Calculated properties

ZrN (zirconium mononitride) (No. 225), bound Br–vacancy pair, with the vacancy on the Zr site,
functional: RPBE on rescaled r2SCAN geometries
remark: not checked against measurements; the small cell strains the interstitial, raising its energy
log₁₀(N$_{vac}$/N$_{host}$) for a trapped Br fraction of 0.5 at T = 100 °C: -57.0
log₁₀(N$_{vac}$/N$_{host}$) for a trapped Br fraction of 0.5 at T = 400 °C: -31.9
log₁₀(N$_{vac}$/N$_{host}$) for a trapped Br fraction of 0.5 at T = 800 °C: -20.2